First-principles data

- Cu3Se2Te (space group P3m1), +3% biaxial (0001) strain at constant perpendicular cell length: PBEsol (remark: doubtful) mean in-plane stress, positive in tension 4.187 GPa